Calculated properties

crystal	space group	theory	remark	result
Ca3LaY3O9	R3	r2SCAN meta-GGA	doubtful	reciprocal of the direction-averaged inverse hole effective mass 2.300 m0
CaMg2Te3	Immm	DFT (PBEsol)	-	reciprocal of the direction-averaged inverse hole effective mass 0.307 m0; GH 27.94 GPa; E_Hill 69.71 GPa; ν_VRH 0.248; longitudinal wave speed cL in a polycrystal 4.197 km/s
InGa2AlSb4	Amm2	r2SCAN meta-GGA	-	reciprocal of the direction-averaged inverse hole effective mass 0.079 m0
SrS3	P-421m	r2SCAN meta-GGA	-	reciprocal of the direction-averaged inverse hole effective mass 1.313 m0
CdInGaTe2S2	P1	DFT (PBEsol)	-	reciprocal of the direction-averaged inverse hole effective mass 0.228 m0; GH 17.34 GPa; E_Hill 44.09 GPa; ν_VRH 0.271; longitudinal wave speed cL in a polycrystal 3.256 km/s
NaMoGa2F6	Fm-3m	DFT (PBEsol)	doubtful	reciprocal of the direction-averaged inverse hole effective mass 6.554 m0
ZnCN2	R-3m	MGGAC	doubtful	reciprocal of the direction-averaged inverse hole effective mass 0.886 m0
MgZn3TeS2Se	Amm2	AK13	-	reciprocal of the direction-averaged inverse hole effective mass 0.605 m0
KCuTe	Cmcm	DFT-LDA	-	reciprocal of the direction-averaged inverse hole effective mass 0.633 m0
Cd5HgS4Te2	P1	DFT (PBEsol)	doubtful: the gap is so narrow that the bands may be inverted	reciprocal of the direction-averaged inverse hole effective mass 0.107 m0
Mg2BeSTe2	Imm2	HSE06 hybrid DFT	doubtful	reciprocal of the direction-averaged inverse hole effective mass 0.420 m0
Sc4GaAs5	Imm2	AM05	-	reciprocal of the direction-averaged inverse hole effective mass 1.126 m0
MgScAlHfN4	P2/m	DFT (PBEsol)	-	reciprocal of the direction-averaged inverse hole effective mass 0.605 m0; GH 148.0 GPa; E_Hill 361.1 GPa; largest normal-mode wavenumber at the simulation cell's Brillouin-zone center 665.5 cm-1; formation energy referenced to the P2/m phases of MgSc2HfN4 and MgAl2HfN4 59.44 meV per atom; ν_VRH 0.220
TlGeI3	R-3	DFT (PBEsol)	-	reciprocal of the direction-averaged inverse hole effective mass 0.377 m0; GH 4.44 GPa; E_Hill 12.24 GPa; C11 19.51 GPa; C12 13.15 GPa
SrMgS2O8	P-3m1	r2SCAN+rVV10	-	reciprocal of the direction-averaged inverse hole effective mass 2.339 m0
CsKNa2Te2	P4mm	DFT (PBEsol)	-	reciprocal of the direction-averaged inverse hole effective mass 0.910 m0; GH 7.94 GPa; E_Hill 20.65 GPa; C11 31.50 GPa; C12 6.78 GPa
HfSn3S7Se	R3m	DFT (PBEsol)	doubtful: two programs disagree under PBEsol	reciprocal of the direction-averaged inverse hole effective mass 0.975 m0
Al2SnS	I-42d	DFT (PBEsol)	-	reciprocal of the direction-averaged inverse hole effective mass 0.934 m0; GH 24.85 GPa; E_Hill 64.89 GPa; C11 73.86 GPa; C12 48.50 GPa
PbCd3Se2S2	C2	MS1	doubtful	reciprocal of the direction-averaged inverse hole effective mass 1.044 m0
Y2Se3	C2/m	WC	-	reciprocal of the direction-averaged inverse hole effective mass 0.418 m0
Ba2PbS3	P-3m1	DFT (PBEsol)	doubtful	reciprocal of the direction-averaged inverse hole effective mass 0.813 m0
BeNaAgSiSe4	I-4	r2SCAN meta-GGA	-	reciprocal of the direction-averaged inverse hole effective mass 1.257 m0; largest normal-mode wavenumber at the simulation cell's Brillouin-zone center 487.9 cm-1
KLiSe	Pnma	r2SCAN+rVV10	-	reciprocal of the direction-averaged inverse hole effective mass 0.833 m0
B2PN	P-4m2	GFN1-xTB (tight binding)	-	reciprocal of the direction-averaged inverse hole effective mass 0.402 m0; GH 190.8 GPa; E_Hill 450.6 GPa; C11 512.4 GPa; C12 48.35 GPa